Calculated properties

According to r²SCAN, KLa(NH2)4 in No. 15 has an energy above the convex hull of 0.0 meV per atom, a cohesive energy per atom of 3.62 eV per atom and a density of 2.37 g cm⁻³.

At the r²SCAN level, ZrTaNb14 in No. 65 shows a volume-normalised absorption cross-section of a small spherical particle in water over 400–700 nm of 14 μm²/μm³ and a volume-normalised absorption cross-section of a small spherical particle in water over 700–1350 nm of 3.9 μm²/μm³.

At the r²SCAN level, Sc2NiRh in No. 225 shows a G-modulus of 41.7 GPa, a tensile modulus of 113 GPa, a negative ratio of transverse to axial strain of 0.36, a density of 6.47 g cm⁻³, a bulk modulus under hydrostatic loading of 132 GPa and a universal anisotropy index (5G_V/GR + KV/KR − 6) of 0.59.

At the r²SCAN level, Mn4FeAl5 in No. 123 shows an atomic volume of 14 Å3/atom.